Computed values

Within DFT (r2SCAN), CoNiSn₄ [R3̄m] is found to have an E_form of -0.06 eV per atom.

Al₃AsN₂ [P3m1] (on the lattice of Ga3N2As) was studied in HSEsol, where its calculated E_g equals 0.00 eV.